Relaxed structures from a DFT study of the reaction O-H* + Si2Cl6 → O-Si(SiCl3)Cl2* + HCl (first ligand exchange; SiCl3 = trichlorosilyl) on dried amorphous SiO2, with strained, exposed Si and 1.4 free OH per nm²

They can include metastable forms, forms that only their symmetry keeps from distorting, and reference structures, such as a clean host or a free molecule. Many lattices were held, and may come from another functional. Learned potentials proposed many of the starting structures, and made any amorphous part.

A slab (5 Cl, 7 H, 58 O and 31 Si atoms), relaxed in r2SCAN+rVV10 with the first 34 atoms held:
101
Lattice="12.0481 0 0 -0.1842 12.0409 0 0 0 27.5" pbc="T T F"
H 6.495 8.504 6
H 1.397 2.37 6.221
H 5.891 4.253 6.189
H 11.44 11.547 6.235
O 0.269 11.591 6.618
O 0.771 2.226 6.933
O 8.161 3.645 7.092
H 10.633 4.226 7.212
Si 6.606 3.958 7.436
Si 6.571 8.685 7.449
Si 0.771 0.764 7.654
O 7.192 10.182 7.743
H 2.94 4.14 7.884
Si 9.444 3.98 8.027
O 5.941 2.668 8.148
O 7.549 7.546 8.092
O 5.076 8.57 8.086
O 2.237 0.405 8.21
O 6.488 5.182 8.481
O 9.145 0.083 8.704
O 11.695 0.874 8.784
O 9.067 5.368 8.81
O 3.884 10.753 8.875
O 9.703 2.679 8.951
Si 7.654 6.183 8.968
Si 7.948 10.878 9
Si 3.326 0.06 9.347
Si 10.2 1.178 9.301
Si 4.285 9.267 9.312
O 8.806 9.659 9.647
O 2.968 8.441 9.835
O 6.863 11.426 10.101
O 5.329 9.28 10.562
O 2.308 11.819 10.685
Si 2.978 4.29 9.353
O 3.067 5.883 9.52
Si 5.34 2.506 9.634
O 4.485 1.141 9.652
O 4.334 3.698 10.009
O 1.743 3.63 10.196
O 6.593 2.646 10.646
O 7.393 6.4 10.554
Si 2.864 7.04 10.6
O 10.457 1.071 10.87
O 1.403 6.809 11.266
Si 9.11 9.527 11.278
O 9.169 3.245 11.542
O 4.095 7.119 11.666
O 10.527 10.162 11.732
Si 7.069 11.622 11.683
Si 7.732 2.52 11.76
Si 1.365 3.317 11.757
O 9.016 7.994 11.783
O 8.109 0.941 11.869
Si 10.454 2.293 11.923
O 11.806 3.156 11.871
Si 7.739 7.011 12.012
Si 5.05 8.418 11.955
O 7.954 10.337 12.086
Si 2.025 0.29 12.162
O 2.091 1.931 12.229
O 6.451 7.862 12.525
O 0.309 11.905 12.5
O 5.786 11.919 12.639
O 1.782 4.629 12.658
Si 1.206 6.168 12.746
O 4.313 9.383 13.014
Si 11.332 10.756 13.02
O 8.073 5.89 13.141
O 7.214 2.992 13.191
O 10.213 1.591 13.337
O 11.744 6.116 13.335
O 2.817 11.629 13.254
O 0.212 9.548 13.58
O 1.947 7.3 13.68
Si 3.606 10.432 14.024
O 10.25 11.327 14.149
Si 9.326 0.523 14.231
Si 6.254 0.078 14.274
O 7.688 11.715 14.318
Si 1.202 8.57 14.421
Cl 4.42 4.95 14.515
Si 8.31 5.668 14.74
Si 7.52 2.647 14.75
Si 11.441 6.31 14.945
O 2.472 9.549 14.872
O 4.84 11.185 14.862
O 6.239 1.58 14.975
O 9.837 6.088 15.104
O 8.807 1.753 15.24
O 7.813 4.18 15.288
O 0.112 7.753 15.381
O 7.379 6.736 15.535
O 0.055 5.13 15.83
H 0.92 5.292 16.222
Si 4.609 5.36 16.499
Si 6.366 6.873 16.775
Cl 5.615 8.757 16.767
Cl 2.867 6.22 17.176
Cl 4.903 3.622 17.511
Cl 7.322 6.518 18.535

A slab (5 Cl, 7 H, 58 O and 31 Si atoms), relaxed in r2SCAN+rVV10 with the first 34 atoms held:
101
Lattice="12.0481 0 0 -0.1842 12.0409 0 0 0 27.5" pbc="T T F"
H 6.495 8.504 6
H 1.397 2.37 6.221
H 5.891 4.253 6.189
H 11.44 11.547 6.235
O 0.269 11.591 6.618
O 0.771 2.226 6.933
O 8.161 3.645 7.092
H 10.633 4.226 7.212
Si 6.606 3.958 7.436
Si 6.571 8.685 7.449
Si 0.771 0.764 7.654
O 7.192 10.182 7.743
H 2.94 4.14 7.884
Si 9.444 3.98 8.027
O 5.941 2.668 8.148
O 7.549 7.546 8.092
O 5.076 8.57 8.086
O 2.237 0.405 8.21
O 6.488 5.182 8.481
O 9.145 0.083 8.704
O 11.695 0.874 8.784
O 9.067 5.368 8.81
O 3.884 10.753 8.875
O 9.703 2.679 8.951
Si 7.654 6.183 8.968
Si 7.948 10.878 9
Si 3.326 0.06 9.347
Si 10.2 1.178 9.301
Si 4.285 9.267 9.312
O 8.806 9.659 9.647
O 2.968 8.441 9.835
O 6.863 11.426 10.101
O 5.329 9.28 10.562
O 2.308 11.819 10.685
Si 2.98 4.291 9.353
O 3.069 5.884 9.519
Si 5.341 2.505 9.634
O 4.485 1.141 9.651
O 4.336 3.698 10.01
O 1.745 3.63 10.196
O 6.595 2.641 10.645
O 7.391 6.401 10.552
Si 2.864 7.04 10.601
O 10.457 1.071 10.871
O 1.405 6.8 11.269
Si 9.112 9.528 11.278
O 9.17 3.246 11.541
O 4.097 7.118 11.664
O 10.529 10.159 11.732
Si 7.069 11.623 11.683
Si 7.732 2.522 11.761
Si 1.369 3.317 11.756
O 9.015 7.995 11.782
O 8.112 0.942 11.875
Si 10.456 2.296 11.921
O 11.809 3.158 11.872
Si 7.735 7.014 12.01
Si 5.047 8.419 11.956
O 7.957 10.341 12.087
Si 2.025 0.289 12.163
O 2.09 1.929 12.229
O 6.451 7.868 12.523
O 0.309 11.906 12.499
O 5.785 11.919 12.637
O 1.787 4.625 12.661
Si 1.214 6.165 12.754
O 4.31 9.385 13.013
Si 11.332 10.755 13.02
O 8.07 5.892 13.136
O 7.214 2.997 13.189
O 10.218 1.602 13.341
O 11.75 6.106 13.341
O 2.815 11.629 13.255
O 0.21 9.551 13.588
O 1.947 7.307 13.677
Si 3.604 10.431 14.027
O 10.246 11.334 14.143
Si 9.32 0.528 14.223
Si 6.25 0.08 14.273
O 7.685 11.719 14.319
Si 1.202 8.569 14.426
Cl 4.462 4.953 14.529
Si 7.513 2.653 14.75
Si 8.295 5.678 14.736
Si 11.435 6.319 14.945
O 2.469 9.552 14.875
O 4.838 11.188 14.861
O 6.239 1.581 14.973
O 9.828 6.087 15.102
O 8.806 1.76 15.237
O 7.823 4.184 15.286
O 0.105 7.75 15.377
O 7.372 6.749 15.527
O 0.126 5.204 15.86
H 11.731 4.359 15.97
Si 4.624 5.353 16.526
Si 6.363 6.884 16.777
Cl 5.613 8.771 16.76
Cl 2.882 6.13 17.214
Cl 5.028 3.612 17.505
Cl 7.359 6.56 18.523

A slab (5 Cl, 7 H, 58 O and 31 Si atoms), relaxed in r2SCAN+rVV10 with the first 34 atoms held:
101
Lattice="12.0481 0 0 -0.1842 12.0409 0 0 0 27.5" pbc="T T F"
H 6.495 8.504 6
H 1.397 2.37 6.221
H 5.891 4.253 6.189
H 11.44 11.547 6.235
O 0.269 11.591 6.618
O 0.771 2.226 6.933
O 8.161 3.645 7.092
H 10.633 4.226 7.212
Si 6.606 3.958 7.436
Si 6.571 8.685 7.449
Si 0.771 0.764 7.654
O 7.192 10.182 7.743
H 2.94 4.14 7.884
Si 9.444 3.98 8.027
O 5.941 2.668 8.148
O 7.549 7.546 8.092
O 5.076 8.57 8.086
O 2.237 0.405 8.21
O 6.488 5.182 8.481
O 9.145 0.083 8.704
O 11.695 0.874 8.784
O 9.067 5.368 8.81
O 3.884 10.753 8.875
O 9.703 2.679 8.951
Si 7.654 6.183 8.968
Si 7.948 10.878 9
Si 3.326 0.06 9.347
Si 10.2 1.178 9.301
Si 4.285 9.267 9.312
O 8.806 9.659 9.647
O 2.968 8.441 9.835
O 6.863 11.426 10.101
O 5.329 9.28 10.562
O 2.308 11.819 10.685
Si 2.974 4.293 9.354
O 3.068 5.886 9.524
Si 5.339 2.507 9.635
O 4.487 1.14 9.651
O 4.328 3.695 10.008
O 1.735 3.644 10.198
O 7.391 6.404 10.553
Si 2.866 7.042 10.605
O 6.587 2.653 10.652
O 10.457 1.071 10.869
O 1.405 6.815 11.274
Si 9.111 9.528 11.277
O 9.164 3.246 11.545
O 4.098 7.121 11.669
O 10.526 10.167 11.728
Si 7.069 11.623 11.683
Si 7.728 2.52 11.765
Si 1.359 3.32 11.757
O 9.017 7.996 11.786
O 8.109 0.941 11.857
Si 10.448 2.292 11.922
O 11.802 3.153 11.875
Si 7.74 7.008 12.012
Si 5.051 8.421 11.957
O 7.954 10.337 12.086
Si 2.031 0.297 12.162
O 2.096 1.937 12.214
O 6.457 7.872 12.529
O 0.313 11.912 12.488
O 1.761 4.634 12.666
Si 1.195 6.173 12.75
O 5.793 11.917 12.65
O 4.315 9.385 13.016
Si 11.34 10.761 13.009
O 8.073 5.895 13.144
O 7.213 2.972 13.203
O 10.205 1.582 13.332
O 11.718 6.132 13.316
O 2.828 11.638 13.253
O 0.227 9.553 13.552
O 1.93 7.292 13.7
Si 3.609 10.437 14.026
Si 9.338 0.515 14.24
O 10.266 11.323 14.152
Si 6.267 0.073 14.285
O 7.701 11.702 14.323
Si 1.197 8.579 14.419
Si 7.544 2.642 14.763
Si 8.246 5.687 14.766
Si 11.38 6.369 14.903
O 2.469 9.554 14.87
O 4.856 11.166 14.87
O 6.269 1.565 15
O 9.786 6.169 15.11
Cl 3.511 3.383 15.173
O 8.828 1.739 15.256
O 7.852 4.167 15.285
H 7.21 7.563 15.418
O 0.065 7.787 15.36
Cl 0.852 1.412 15.485
O 7.214 6.619 15.591
O 0.064 5.182 15.738
Si 2.052 2.763 16.445
Si 0.746 4.585 17.067
Cl 1.922 5.994 17.951
Cl 2.898 1.862 18.057
Cl 11.35 3.981 18.367

A slab (5 Cl, 7 H, 58 O and 31 Si atoms), relaxed in r2SCAN+rVV10 with the first 34 atoms held:
101
Lattice="12.0481 0 0 -0.1842 12.0409 0 0 0 27.5" pbc="T T F"
H 6.495 8.504 6
H 1.397 2.37 6.221
H 5.891 4.253 6.189
H 11.44 11.547 6.236
O 0.269 11.59 6.618
O 0.771 2.226 6.933
O 8.161 3.645 7.092
H 10.634 4.226 7.212
Si 6.606 3.958 7.436
Si 6.571 8.685 7.449
Si 0.771 0.764 7.654
O 7.192 10.182 7.744
H 2.94 4.14 7.884
Si 9.444 3.98 8.027
O 5.941 2.668 8.148
O 7.549 7.546 8.092
O 5.076 8.57 8.086
O 2.237 0.405 8.21
O 6.488 5.182 8.481
O 9.145 0.083 8.704
O 11.695 0.874 8.784
O 9.067 5.368 8.81
O 3.884 10.753 8.875
O 9.703 2.679 8.951
Si 7.654 6.183 8.968
Si 7.948 10.878 9
Si 3.326 0.06 9.346
Si 10.2 1.178 9.301
Si 4.285 9.267 9.312
O 8.806 9.659 9.647
O 2.968 8.441 9.835
O 6.863 11.426 10.101
O 5.329 9.28 10.562
O 2.308 11.819 10.685
Si 2.977 4.293 9.352
O 3.086 5.886 9.51
Si 5.339 2.505 9.635
O 4.488 1.137 9.65
O 4.325 3.69 10.01
O 1.733 3.656 10.199
O 7.4 6.399 10.557
Si 2.874 7.037 10.592
O 6.586 2.649 10.65
O 10.451 1.066 10.87
O 1.404 6.807 11.237
Si 9.11 9.531 11.278
O 9.16 3.243 11.543
O 4.1 7.115 11.663
O 10.524 10.174 11.728
Si 7.064 11.622 11.683
Si 7.723 2.52 11.767
Si 1.351 3.32 11.753
O 9.018 7.999 11.788
O 8.102 0.94 11.866
Si 10.442 2.288 11.923
O 11.795 3.148 11.866
Si 7.745 7.007 12.019
Si 5.051 8.416 11.955
O 7.951 10.337 12.087
Si 2.029 0.298 12.161
O 2.096 1.939 12.205
O 6.456 7.866 12.528
O 0.312 11.919 12.504
O 5.784 11.915 12.645
O 1.733 4.639 12.666
Si 1.176 6.184 12.714
O 4.308 9.381 13.009
Si 11.331 10.767 13.015
O 7.206 2.982 13.199
O 8.087 5.908 13.164
O 10.202 1.585 13.336
O 11.697 6.166 13.272
O 2.823 11.64 13.255
O 0.212 9.555 13.564
O 1.92 7.297 13.666
Si 3.605 10.433 14.02
Si 9.323 0.519 14.237
O 10.252 11.325 14.153
Si 6.254 0.074 14.281
O 7.688 11.703 14.322
Cl 4.375 4.734 14.412
Si 1.193 8.575 14.411
Si 7.523 2.647 14.761
Si 8.272 5.678 14.783
Si 11.413 6.343 14.881
O 2.463 9.551 14.861
O 4.85 11.161 14.866
O 6.244 1.57 14.986
O 9.83 6.108 15.128
O 8.808 1.741 15.249
O 7.846 4.165 15.29
Cl 1.075 2.341 15.392
O 0.077 7.766 15.355
H 7.326 7.576 15.514
O 7.274 6.625 15.633
O 0.168 5.167 15.658
Si 3.469 4.892 16.227
Si 1.236 4.16 16.308
Cl 3.495 6.845 16.816
Cl 4.529 3.766 17.551
Cl 0.794 3.943 18.283

A slab (5 Cl, 7 H, 58 O and 31 Si atoms), relaxed in r2SCAN+rVV10 with the first 34 atoms held:
101
Lattice="12.0481 0 0 -0.1842 12.0409 0 0 0 27.5" pbc="T T F"
H 6.495 8.504 6
H 1.397 2.37 6.221
H 5.891 4.253 6.189
H 11.44 11.547 6.236
O 0.269 11.59 6.618
O 0.771 2.226 6.933
O 8.161 3.645 7.092
H 10.634 4.226 7.212
Si 6.606 3.958 7.436
Si 6.571 8.685 7.449
Si 0.771 0.764 7.654
O 7.192 10.182 7.744
H 2.94 4.14 7.884
Si 9.444 3.98 8.027
O 5.941 2.668 8.148
O 7.549 7.546 8.092
O 5.076 8.57 8.086
O 2.237 0.405 8.21
O 6.488 5.182 8.481
O 9.145 0.083 8.704
O 11.695 0.874 8.784
O 9.067 5.368 8.81
O 3.884 10.753 8.875
O 9.703 2.679 8.951
Si 7.654 6.183 8.968
Si 7.948 10.878 9
Si 3.326 0.06 9.346
Si 10.2 1.178 9.301
Si 4.285 9.267 9.312
O 8.806 9.659 9.647
O 2.968 8.441 9.835
O 6.863 11.426 10.101
O 5.329 9.28 10.562
O 2.308 11.819 10.685
Si 2.977 4.29 9.353
O 3.066 5.883 9.52
Si 5.34 2.506 9.634
O 4.486 1.141 9.652
O 4.333 3.697 10.009
O 1.742 3.63 10.197
O 6.592 2.647 10.646
O 7.394 6.4 10.554
Si 2.864 7.04 10.6
O 10.457 1.071 10.87
O 1.403 6.808 11.267
Si 9.111 9.528 11.278
O 9.17 3.246 11.541
O 4.097 7.117 11.664
O 10.527 10.163 11.731
Si 7.068 11.622 11.682
Si 7.732 2.522 11.76
Si 1.366 3.316 11.758
O 9.016 7.996 11.783
O 8.107 0.942 11.868
Si 10.454 2.293 11.923
O 11.807 3.155 11.873
Si 7.739 7.012 12.012
Si 5.049 8.418 11.955
O 7.955 10.339 12.086
Si 2.026 0.29 12.163
O 2.092 1.931 12.229
O 6.451 7.863 12.525
O 0.31 11.907 12.501
O 5.785 11.916 12.639
O 1.784 4.63 12.658
Si 1.207 6.168 12.747
O 4.312 9.382 13.014
Si 11.332 10.757 13.02
O 8.074 5.894 13.143
O 7.216 2.995 13.19
O 10.21 1.59 13.337
O 11.745 6.117 13.336
O 2.819 11.63 13.254
O 0.212 9.548 13.578
O 1.947 7.3 13.683
Si 3.607 10.431 14.024
O 10.25 11.327 14.149
Si 9.324 0.523 14.231
Si 6.253 0.077 14.273
O 7.687 11.714 14.32
Si 1.202 8.571 14.421
Cl 4.403 4.931 14.556
Si 7.52 2.647 14.75
Si 8.311 5.668 14.741
Si 11.443 6.311 14.946
O 2.471 9.551 14.872
O 4.841 11.183 14.863
O 6.24 1.579 14.973
O 9.839 6.086 15.106
O 8.805 1.752 15.241
O 7.815 4.181 15.287
O 0.112 7.756 15.381
O 7.38 6.735 15.539
O 0.064 5.135 15.831
H 0.928 5.303 16.224
Si 4.641 5.315 16.541
Si 6.374 6.859 16.788
Cl 5.588 8.73 16.781
Cl 2.898 6.116 17.279
Cl 5.009 3.573 17.521
Cl 7.35 6.527 18.541
